ordered In0.25Al0.75P in P-43m, No. 215, Ir substituting for In (Ir_{In}), chemically ordered alloy, elemental reservoirs (Δμ_i = 0 for all species) | r2SCAN with HSE06 band edges (remark: not checked against measurements) | ΔH_f (E_F = E_VBM + E_g/2) 2.04 eV | equilibrium charge state for a mid-gap Fermi level 0.00 e
Al2SbAs in P-4m2, interstitial Cu, an ordered alloy, with the pure elements as reservoirs | rev-vdW-DF2 with HSE06 band edges (remark: a lower state may be missing; not checked against measurements) | ΔH_f (E_F = E_VBM + E_g/2) 1.16 eV | equilibrium charge state for a mid-gap Fermi level 1 e